{"compound": "Hf3ZrO8", "space_group": "I-42m", "method": "DFT-PBE", "calculated density [g/cc]": 9.197, "mean nearest-neighbour distance [Å]": 2.075, "a [Å]": 5.101, "lattice parameter c [Å]": 20.95}